Simulation summary

When 193Ir Mössbauer spectroscopy of monoclinic Fe5CoIr6 in C2/m, No. 12 is calculated with DFT (r2SCAN), the average Mössbauer isomer shift (IS) referenced to iridium metal is 0.48 mm/s.
When 193Ir Mössbauer spectroscopy of orthorhombic Fe2CoIr3 in Cmmm, No. 65 is calculated with DFT (r2SCAN), the average Mössbauer isomer shift (IS) referenced to iridium metal is 0.09 mm/s.
When 193Ir Mössbauer spectroscopy of tetragonal Ir4Al8B in I41/acd, No. 142 is calculated with DFT (r2SCAN), the average Mössbauer isomer shift (IS) referenced to iridium metal is 0.49 mm/s.
We ran DFT (r2SCAN) on the 193Ir Mössbauer spectrum of FeIrGa in P-62m and found that its average Mössbauer isomer shift (IS) referenced to iridium metal is 0.14 mm/s.
When 193Ir Mössbauer spectroscopy of tetragonal MnNiIr6 in P4/mmm, No. 123 is calculated with DFT (r2SCAN), the average Mössbauer isomer shift (IS) referenced to iridium metal is 0.42 mm/s.
We ran DFT (r2SCAN) on 193Ir Mössbauer spectroscopy of tetragonal Ti2Ir5GaB2 in P4/mbm, No. 127 and found that its average Mössbauer isomer shift (IS) referenced to iridium metal is -0.12 mm/s.
When 193Ir Mössbauer spectroscopy of tetragonal MgW4Ir5 in P4/mmm, No. 123 is calculated with DFT (r2SCAN), the average Mössbauer isomer shift (IS) referenced to iridium metal is 0.75 mm/s.
When 193Ir Mössbauer spectroscopy of orthorhombic Y5ZrIr6 in Cmmm, No. 65 is calculated with DFT (r2SCAN), the average Mössbauer isomer shift (IS) referenced to iridium metal is 1.36 mm/s.
When 193Ir Mössbauer spectroscopy of orthorhombic Ti5Ir6Ga in Immm, No. 71 is calculated with DFT (r2SCAN), the average Mössbauer isomer shift (IS) referenced to iridium metal is 0.92 mm/s.
When the 193Ir Mössbauer spectrum of Ir3Ge4 in C2/m is calculated with DFT (r2SCAN), the average Mössbauer isomer shift (IS) referenced to iridium metal is -0.11 mm/s.
We ran DFT (r2SCAN) on 193Ir Mössbauer spectroscopy of orthorhombic MgTi5Ir6 in Immm, No. 71 and found that its average Mössbauer isomer shift (IS) referenced to iridium metal is 1.18 mm/s.
We ran DFT (r2SCAN) on 193Ir Mössbauer spectroscopy of tetragonal Ti5NiIr4 in P4/mmm, No. 123 and found that its average Mössbauer isomer shift (IS) referenced to iridium metal is 1.32 mm/s.